First-principles data

SevenNet-0 (machine-learned potential) run on Ga5AlAs6 (space group P3m1), neutral Ga-on-As antisite (site 2 of 6), 36-atom cell, from the pure elements finished: E_f = 1.40 eV
MACE-MPA-0 (machine-learned potential) run on Al2 B2 Ba1 O7 (space group R32), neutral Vac_Ba, 48-atom host supercell, chemical potentials taken from the elemental phases finished: E_f = 7.59 eV
DFT-PBE run on As1 Br2 Rb1 Sn2 (space group P-6m2), neutral Vac_Sn, 24-atom host supercell, chemical potentials taken from the elemental phases finished: E_f = 0.24 eV
DFT-PBEsol run on silicon, neutral Vac_Si, 32-atom host supercell, chemical potentials taken from the elemental phases (remark: doubtful: it includes the strain energy of another functional's geometry) finished: E_f = 3.85 eV [experimental value: Si (Fd-3m): vacancy formation energy = 3.6 eV (error 0.2 eV)]
PBE+D3 run on gallium aluminum phosphide GaAlP₂ (space group P-4m2), neutral Vac_P, 32-atom host supercell, chemical potentials taken from the elemental phases (remark: doubtful: it includes the strain energy of another functional's geometry) finished: E_f = 4.11 eV
DFT (LDA) run on Sc2Ge2Te5 (space group P-3m1), neutral Ge-on-Sc antisite, 36-atom cell, from the pure elements (remark: doubtful: it includes the strain energy of another functional's geometry) finished: E_f = 3.01 eV
DFT-PBE run on La1 Sb1 Te1 (space group P4/nmm), neutral Vac_Sb, 24-atom host supercell, chemical potentials taken from the elemental phases (remark: doubtful) finished: E_f = 1.31 eV
PET-OMat-S (machine-learned potential) run on ZrWC (space group P3m1), neutral H interstitial, 27-atom cell, from the pure elements finished: E_f = -0.65 eV
MACE-MPA-0+D3(BJ) (machine-learned potential) run on demicheleite-(Cl) (bismuth sulfide chloride) (space group Pnma), neutral S_Cl, 24-atom host supercell, chemical potentials taken from the elemental phases (remark: doubtful: it relaxed to a cell whose proportions differ from the given one's by over 8%) finished: E_f = 1.80 eV
DFT-PBEsol run on germanium(IV) nitride (space group I-43d), neutral Vac_N, 28-atom host supercell, Ge-rich regime finished: E_f = 2.41 eV
MACE-MPA-0 (machine-learned potential) run on Sr3ZrTi2O9 (space group P-3m1), neutral Ti vacancy, 30-atom cell, from the pure elements finished: E_f = 14.45 eV
DFT-PBEsol run on C1 Si5 (space group Imm2), neutral C_Si (next to 2 C), 30-atom host supercell, Si-rich regime finished: E_f = 2.54 eV
DFT-PBE run on zinc silicate (space group I-42d), neutral Vac_O, 28-atom host supercell, chemical potentials taken from the elemental phases (remark: doubtful: it includes the strain energy of another functional's geometry) finished: E_f = 4.58 eV
WC run on Ge1 S1 Se1 Sn1 (space group R3m), neutral Se_Sn, 28-atom host supercell, chemical potentials taken from the elemental phases (remark: doubtful: it includes the strain energy of another functional's geometry) finished: E_f = 2.01 eV
MACE-MPA-0+D3(BJ) (machine-learned potential) run on Ga2 S1 Se1 (space group R3m), neutral Vac_S, 52-atom host supercell, chemical potentials taken from the elemental phases finished: E_f = 2.91 eV
optB88-vdW run on BaSe3 (space group P-421m), neutral Se interstitial, 32-atom cell, Se-rich finished: E_f = 1.51 eV
PET-OMAD-S (machine-learned potential) run on W3MoSe8 (space group Imm2), neutral Se vacancy (site 4 of 4), 24-atom cell, from the pure elements (remark: doubtful: it includes the strain energy of another functional's geometry) finished: E_f = 3.32 eV
PBE+D4 run on KInTe2 (space group I4/mcm), neutral Te vacancy, 32-atom cell, from the pure elements (remark: doubtful: it includes the strain energy of another functional's geometry) finished: E_f = 1.99 eV
SevenNet-l3i5 (machine-learned potential) run on Hf2Zr2TiN5 (space group R3m), neutral Hf-on-Ti antisite, 40-atom cell, from the pure elements finished: E_f = -0.28 eV
DFT-PBE run on Mn-Fe-Pd compound MnFePd₆ (space group Fm-3m), neutral Vac_Pd, 32-atom host supercell, chemical potentials taken from the elemental phases finished: E_f = 1.51 eV
SevenNet-0+D3(BJ) (machine-learned potential) run on Be2 Ge1 Li2 S1 (space group P4mm), neutral Be_Ge, 24-atom host supercell, chemical potentials taken from the elemental phases finished: E_f = 1.74 eV
DFT (LDA) run on As1 B2 Sb1 (space group R3m), neutral Vac_B (next to 3 As and 1 Sb), 32-atom host supercell, chemical potentials taken from the elemental phases (remark: doubtful: it includes the strain energy of another functional's geometry) finished: E_f = 1.42 eV
DFT-PBE run on C2 Nb1 Si1 (space group P6₃mc), neutral Vac_Nb, 32-atom host supercell, chemical potentials taken from the elemental phases finished: E_f = 3.37 eV
DFT-PBE run on gallium aluminum nitride GaAlN₂ (space group Cm), neutral Vac_N (site 4 of 6), 24-atom host supercell, chemical potentials taken from the elemental phases (remark: doubtful: it includes the strain energy of another functional's geometry) finished: E_f = 4.26 eV